Computed values

formula & space group & system & functional & remark & result \\
\hline
Re(0001) with 5.7×10¹⁴ Cl/cm² on its terrace & - & etch step *ReCl4 + *Cl → ReCl5(g) (the Re is an adatom, and takes Cl from the terrace), surface unit cell of 1.05 nm² & RPBE//r²SCAN+rVV10 & not checked against measurements; the open-shell product is less sure & ΔE_rxn (to separated products) 1.60 eV \\
HfO₂(1̄11) (monoclinic, clean surface) & - & ordered monolayer of the carboxylic acid C11H5F17O2 (R-COOH → RCOO* + H*, R = 1H,1H,2H,2H-perfluorodecyl, H* on a surface anion), coverage 3.44 molecules nm⁻², 3 per surface cell & BEEF-vdW on rev-vdW-DF2 geometries & this kind of calculation missed its lab check; such changes were mostly too negative & vacuum level shift ΔE_vac on coating, excluding band bending -0.36 eV \\
the aqueous conversion of [Pb(C3H4N2)(OH)(H2O)2]⁺ (seesaw, singlet, ligand bound by 1 ring N, protonated at ring N) to [Pb(C3H3N2)(H2O)3]⁺ (seesaw, singlet, ligand bound by 1 ring N) & - & balanced by liquid water; ligand, in any protonation state: imidazole & PBE0-D3(BJ)/SMD//B3LYP-D4 with no outer waters & not checked against measurements & standard Gibbs energy change at 25 °C 19.3 kJ/mol \\
H-covered Si₀.₂₅Ge₀.₇₅(001), 2×1 reconstructed & - & reaction H* + H* → H2(g) (recombinative desorption) at neighbouring atoms of two dimers in one row (Si-H and Si-H), surface cell area 2.51 nm² & rev-vdW-DF2//r²SCAN+rVV10 & not checked against measurements; one random arrangement of the alloy & reaction energy with products at infinite separation 2.22 eV; ΔE_rxn (adsorbed products, before desorption) 2.15 eV; energy needed to release the adsorbed product into the gas phase 0.07 eV \\
Ti2Rh & I4/mmm & r2SCAN structure & r²SCAN & - & mean Fermi velocity v_F 4.89 ×10⁵ m/s \\
vapor-phase HCHO addition to MoO₂F₂ producing Mo(HCOO)(OH)F₂ & - & - & r²SCAN-D4//ωB97X-D3(BJ) & not checked against measurements & enthalpy of the transition state at 298 K relative to the separated reactants for step 2 of 2 on the triplet pathway 232.9 kJ/mol \\
polar orthorhombic (Pca21) HfO2 with Mg on 3.12% of the cation sites and compensating vacancies on 1.56% of the O sites & - & clamped to the polar phase's (111) plane at -2% biaxial strain, in its own lowest orientation, one quasi-random Hf31MgO63 cell & DFT-LDA & not checked against measurements & shortest pseudocubic lattice parameter 4.948 Å; b_pc (a_pc ≤ b_pc ≤ c_pc) 4.976 Å; longest pseudocubic lattice constant 5.131 Å \\
Si–N bond-breaking reaction between HF and Si(NHSiH₃)F₂-NHSiH₃ (silicon nitride in the cluster approximation) under aqueous conditions & - & 3 additional explicit H₂O, etchant at 1 mol L⁻¹, associative reaction path & r²SCAN-D4/SMD//B3LYP-D4 & this method missed its lab check; no saddle was found, so a constrained structure stands in for it & ΔG(TS3, Si–N cleavage) vs. separated reactants at 25 °C 1.0 kJ/mol \\